First-principles data

| Compound | Symmetry | Method | Remark | Mixing energy relative to AlB2N3 and AlB2P3 in the I-4m2 structure [meV atom⁻¹] |
|---|---|---|---|---|
| monoclinic Al2B4P3N3 | C2 | r2SCAN+rVV10 | doubtful: it includes the strain energy of another functional's geometry | 467.9 |